Calculated properties

gallium nitride GaN, Al-vacancy pair (Al_Ga–Vac_Ga), charge -2, spin 1/2, about C1 symmetry, nucleus: Ga with 4 N at 1.92 to 1.96 Å, 1.92 Å from the atom with the most spin by DD-PBE0 on HSE06 geometries (remark: the isotropic part lacks core polarization) → A_iso(⁶⁹Ga) -97.7 MHz, anisotropic part (A∥ − a_iso)/2 of the ⁶⁹Ga hyperfine interaction 0.99 MHz